- Ga4Al2N3AsP2 (space group R3): WC (remark: doubtful: it includes the strain energy of another functional's geometry) energy of mixing from Ga4Al2N3P3 and Ga4Al2N3As3 in the R3 structure 1.917 meV/atom